First-principles data

Ca₄BiTe₂Br in Cccm, #66 by HSE06 -> volume 32.4 Å³/atom